Computed values

Task: estimate the r2SCAN result for ordered BaSn1.5Ge0.5 (space group Pmm2, No. 25).
Answer: electrons per atom (filled shells, Ge 4s) 1.6, band centre from the Fermi level (filled shells, Ge 4s) -8.25 eV, electrons per atom (filled shells, Ge 4p) 3.2 and band centre from the Fermi level (filled shells, Ge 4p) -2.50 eV

Task: estimate the r2SCAN+rVV10 result for CsTlHI3 (space group Cmcm).
Answer: electrons per atom (filled shells, Cs 5p) 6.0, band centre from the valence band top (filled shells, Cs 5p) -7.94 eV, electrons per atom (filled shells, Tl 6s) 2.0, band centre from the valence band top (filled shells, Tl 6s) -4.08 eV, electrons per atom (filled shells, Tl 6p) 0.9 and electrons per atom (filled shells, H 1s) 0.7

Task: estimate the r2SCAN result for ordered BaMg0.8Zn0.2 (space group P4/mmm, No. 123).
Answer: electrons per atom (filled shells, Ba 5p) 6.0, band centre from the Fermi level (filled shells, Ba 5p) -14.21 eV, electrons per atom (filled shells, Zn 3d) 10 and band centre from the Fermi level (filled shells, Zn 3d) -7.14 eV

Q: What does r2SCAN+rVV10 give for Na2Te (space group Fm-3m)?
A: The electrons per atom (filled shells, Te 5s) is 1.8, the band centre from the valence band top (filled shells, Te 5s) is -9.20 eV, the electrons per atom (filled shells, Te 5p) is 5.3 and the band centre from the valence band top (filled shells, Te 5p) is -0.72 eV.